Simulation summary

1. perovskite SrTiO3 with 1 Ba for Sr and 1 Zr for Ti in 8 formula units, one quasi-random cell, stress-free, space group R3, pseudocubic axes a ≤ b ≤ c: PBEsol on r2SCAN+rVV10 geometries (remark: not checked against measurements) site-averaged aa component of the O Born effective charge tensor -3.05 e, mean O BEC along b -3.05 e, avg. O Born effective charge (BEC, cc component) -3.05 e
2. perovskite-phase GdScO3, biaxially strained (110) film, ε = +2%, Pnma structure, pseudocubic axes a_pc ≤ b_pc: PBEsol on r2SCAN+rVV10 geometries (remark: not checked against measurements) site-averaged aa component of the O Born effective charge tensor -2.71 e, mean O BEC along b -2.71 e, avg. O Born effective charge (BEC, cc component) -2.47 e
3. anatase TiO2 with 4 V for Ti and 1 Ti vacancy in 16 formula units, lowest arrangement found, stress-free, space group C2, the ideal anatase cell's axes a ≤ b: PBEsol on r2SCAN+rVV10 geometries (remark: not checked against measurements) site-averaged aa component of the O Born effective charge tensor -2.99 e, mean O BEC along b -2.99 e, avg. O Born effective charge (BEC, cc component) -2.64 e
4. perovskite BaTiO3 with 2 La for Ba and 2 Ga for Ti in 8 formula units, one quasi-random cell, stress-free, space group Cm, pseudocubic axes a ≤ b ≤ c: PBEsol on r2SCAN+rVV10 geometries (remark: not checked against measurements) site-averaged aa component of the O Born effective charge tensor -3.04 e, mean O BEC along b -2.98 e, avg. O Born effective charge (BEC, cc component) -2.98 e